According to r2SCAN, of the electrons alone, at long wavelengths, rhombohedral BeZr6Cl12 (space group R-3) has a refractive index (RI) of 2.251 and a n_max − n_min of 0.149.